Computed values

The band of the antisymmetric C-H stretch of CH3 bonded to N (the 3rd highest in wavenumber of 3 such; one mode per cell) at the reacting site after the step Hf-O-H* + SiH(NMe2)3 → Hf-O-SiH(NMe2)2* + HNMe2 (earlier: HfCl4 binds at O-H and loses Cl as HCl, then H2O replaces the grafted group's Cl with OH, releasing HCl (three times)) on α-cristobalite SiO2(101) with 4.9 single silanols per nm² (1.6 nm² cell) was studied in rev-vdW-DF2 (remark: not checked against measurements; the product may have lower forms), where its out-of-plane IR intensity per cell equals 0.4 km/mol.
Within HSE06 ΔSCF on r2SCAN+rVV10 geometries, an As atom (bonded to 3 H, and to Ga of the surface) of intact adsorbed AsH3 on bare GaN(10-10) (coverage 1.01 per nm²) (remark: its lab check passed, but had no case like this; its calibration, in a metal, may not carry over) is found to have an As 3d5/2 binding energy (referenced to the vacuum level of the adsorbate-free surface, calibrated to one measured line) of 48.60 eV.
The Sc(Hf)–Ta(Hf) complex in m-HfO2 (charge -1, spin 1/2, about C1 symmetry, nucleus: O with 1 Ta at 2.02 Å and 2 Hf at 2.07 to 2.12 Å, 2.02 Å from the atom with the most spin) was studied in DD-PBE0 on HSE06 geometries (remark: the sign means little, as η is near 1), where its CQ(¹⁷O) equals -1.56 MHz.
Within rev-vdW-DF2 on r2SCAN+rVV10 geometries, lone yttrium atom on a free-standing one-layer h-BN membrane with a 21.8° pentagon/heptagon tilt grain boundary of the N-N bonded type (remark: the same calculation in r2SCAN+rVV10 missed its lab check; the highest hop lies on one face, not in the crossing) is found to have a relative energy of the permeation transition state (reference: isolated atom) of -0.31 eV and an energy difference between the penetration transition state and an adatom on the pristine sheet, positive if the transition state is higher of 0.26 eV.
Within r2SCAN, the Ag(Zn)–N(O) complex in wurtzite ZnO (space group P6_3mc, #186) (in its lowest form at each charge) (remark: not checked against measurements) is found to have a V_rel (q = 0) of 6.6 Å³, a strain derivative of the formation energy in charge state 0 under tensile biaxial strain in the (001) plane of -76 meV/%, a minimum ∂E_form/∂ε over orientations, uniaxial tension along [100] with lateral relaxation, charge state 0 of -27 meV/% and a maximum ∂E_form/∂ε over orientations, uniaxial tension along [100] with lateral relaxation, charge state 0 of -16 meV/%.
a dangling bond of Si3≡Si• type near the Si(001)/HfO2 interface (0.7 Å into the Si from interface 2, the lower (001) face of Si against HfO2, total charge -1, reaction: Si-H + H in a bond of the channel → bare Si + H2) was studied in HSE06 (remark: one path at one site in one model; only one step of a longer route, starting from an intermediate; this method missed its lab check), where its energy of the initial state relative to the neutral dangling bond alone, H2 in the gas and an electron at the conduction edge of Si equals -0.91 eV and its energy of the transition state relative to the neutral dangling bond alone, H2 in the gas and an electron at the conduction edge of Si equals 0.08 eV.
the reaction Ir(MeCp)(chd)* → Ir(chd)* + (MeCp)* on Ir(211) precovered with 5.5 H per nm² (1.82 nm² cell, chd: 1,3-cyclohexadiene) was studied in harmonic transition-state theory on rev-vdW-DF2 (remark: this method missed its lab check on clean surfaces' barriers; an adsorbate's ring lies on the surface, and has nearly left its metal; may be too fast, as any rise to the separated fragments isn't counted), where its log10 k_fwd (s⁻¹) at 200 °C equals 12.0, its log10 k_fwd (s⁻¹) at 300 °C equals 12.3 and its log10 k_fwd (s⁻¹) at 400 °C equals 12.5.
Within r2SCAN, a Ga atom (bonded to 4 O at 1.82 to 1.89 Å) in amorphous Ga-Zn-O with Ga:Zn = 2:1 (defect-free, quenched sample 8) (remark: such values missed their lab check; a learned potential made the glass) is found to have a gallium-71 quadrupolar coupling C_Q of 17.8 MHz and an EFG asymmetry parameter η of 0.31.
The B(Al)–N(i) complex in wurtzite AlN (space group P6_3mc, #186) (charge +2, Cs symmetry, local vibrational mode: the highest of 5, shared by the defect's N and B) was studied in HSE06 at r2SCAN's lattice, where its wave number within the harmonic approximation equals 1377 1/cm.
Within r2SCAN-D4/SMD//B3LYP-D4, neutral aqueous hydrolysis of Si(OH)F2–OSiH3 (a cluster mimicking SiO2) at the Si–O bond (6 further explicit waters, in pure water, an alternative to the lowest path found, associative path) (remark: this method missed its lab check) is found to have a free energy of activation ΔG_act (25 °C, max. rise from reactants or any prior minimum) of 30.0 kJ mol⁻¹.
Within rev-vdW-DF2, adsorbed CCHCHCHC on IrAl(110) (mixed Al/Ir termination, Al precoverage 15.6 nm⁻²) (1.02 nm² cell) is found to have a work-function difference between the surface with and without the adsorbate of -0.36 eV and an ω_max of the adsorbate (harmonic) of 3057 1/cm.
La- and Ta-codoped o-Hf0.5Zr0.5O2 (Pca2₁), La at 6.25% and Ta at 6.25% of the cation sublattice ((001) film at +2% biaxial strain, one quasi-random Hf14Zr14La2Ta2O64 cell, uniform polarization reversal with oxygen crossing the cation planes, through Pbcm) was studied in r2SCAN (remark: not checked against measurements), where its polarisation switching barrier equals 172.8 meV per formula unit, its energy difference between the reversed and initial states at fixed dopant positions equals 1.0 meV per formula unit and its half the switched polarization along c equals 76.4 μC cm⁻².
The band of the symmetric Ge-H stretch of GeH3 bonded to Ge (2 modes per cell) at the reacting site after the step Ge2H6(g) → GeH3* + GeH3* (at two bonded surface atoms (bare Ge and bare Ge)) on Si(110) surface with all other sites capped by H (1.3 nm² cell) was studied in PBEsol (remark: not checked against measurements; the product may have lower forms; rough, from few k-points), where its IR intensity per cell summed over both in-plane directions equals 22 km/mol.
Within RPBE, the Σ3 (22-1)/(001)[1-10] asymmetric tilt grain boundary in fcc Cu (pulled along its normal at 0 K with the lateral lattice held, 42-site bicrystal 2.5 Å across at its narrowest with boundaries 13 Å apart, 450 eV cutoff, strain counted from the clean bicrystal's length, tension positive) is found to have a normal stress under 18% tensile strain of 16.0 GPa.
An O atom (bonded to 1 In, 2 Ga and 1 Zn; 3.46 Å from the defect) at interstitial H (charge +1; as a hydroxyl; nearest metals In at 2.6 Å, Zn at 2.7 Å, In at 2.8 Å, Zn at 2.9 Å and In at 3.0 Å) in a-InGaZnO (In:Ga:Zn = 1:2:1) was studied in LAK on r2SCAN geometries (remark: such values missed their lab check; a learned potential made the glass; the sign means little, as η is near 1), where its ¹⁷O quadrupole coupling C_Q (eQV_zz/h) equals 2.55 MHz.
Within harmonic transition-state theory on rev-vdW-DF2, Ni(tmeda)Cl2* + AlH(CH3)2* -> Ni(tmeda)Cl* + AlH(CH3)2Cl* on the Al-terminated (100) surface of NiAl (tmeda: tetramethylethylenediamine) (remark: this method missed its lab check on barriers; a bond is so stretched that an adsorbate may be little more than its pieces; the barrier may be far too high, as the path may not begin at the reactant's lowest pose; only an estimate, as no saddle converged) is found to have a lg(k_rev/s⁻¹) at 300 °C, site-normalised, unit coverages of 8.7.